Simulation summary

Calculations on ZrNb$_{2}$CN$_{2}$(001) (space group I4/mmm, #139) (13.3 Å film) with PBE yield a mean density of states in a window of roughly ±0.2 eV centred on E$_{F}$ of 0.372 states/eV per atom. Calculations on Au incorporated on the Pt sublattice (site 2 of 3) in Pt$_{3}$PdSi$_{4}$ (space group Pm, #6) (1 in 12) with PBEsol yield a length of lattice vector a of 5.577 Å, a b of 3.601 Å, a cell length c of 5.941 Å, an average nearest-neighbor distance at the 10-coordinate dopant site of 2.702 Å and a relative change in volume per atom of 0.737 %. With SevenNet-l3i5 (machine-learned potential), we obtain for La$_{3}$LuO$_{6}$(010) (space group Cm, #8) (5.8 Å film) (remark: doubtful: the cell's symmetry or starting geometry may have kept it from a lower structure) a surface energy per unit area of 0.84 J/m^2. Calculations on a neutral Te monovacancy (site 1 of 4) in ordered W$_{0.25}$Mo$_{0.75}$Te$_{2}$ (space group Imm2, #44) (24-atom cell) with rev-vdW-DF2 yield an average nearest-neighbor outward relaxation at the defect site of -0.080 Å and a maximum host-atom displacement Δr$_{max}$ of 0.100 Å. With PBE+D3(BJ), we obtain for LiCd(111) (space group Fd-3m, #227) (11.2 Å film) a vacuum work function of 2.98 eV. With PBEsol, we obtain for neutral H at an interstitial site in ScGaAl$_{2}$O$_{6}$ (space group R3, #146) (40-atom cell, from the pure elements) a formation enthalpy of 2.83 eV. With PBE, we obtain for a neutral native Zr interstitial in ZrCuSi$_{2}$ (space group P4/nmm, #129) (32-atom cell, from the pure elements) (remark: doubtful: it includes the strain energy of another functional's geometry) a formation enthalpy of 2.71 eV. With PET-OMAD-S (machine-learned potential), we obtain for ordered Cd$_{0.6}$Zn$_{0.4}$S(010) (space group Cm, #8) (6.0 Å film) a surface energy per unit area of 0.47 J/m^2. With r2SCAN+rVV10, we obtain for neutral O at an interstitial site in NbW$_{2}$MoS$_{8}$ (space group Pmm2, #25) (24-atom cell) (remark: doubtful) a mean density of states in a window of roughly ±0.4 eV centred on E$_{F}$ of 0.255 states/eV per atom. With PBE, we obtain for corundum-type titanium sesquioxide(0001) (6.9 Å film) (remark: doubtful: it includes the strain energy of another functional's geometry) a surface energy per unit area of 1.59 J/m^2. With PBE, we obtain for BaPb$_{3}$(0001) (space group R-3m, #166) (22.6 Å film) a vacuum work function of 3.11 eV. Calculations on In$_{9}$Al$_{2}$GaTe$_{3}$Se$_{9}$ (space group P31m, #157) with PET-MAD-S 1.6+D3(BJ) (machine-learned potential) yield a bulk elastic modulus of 28 GPa.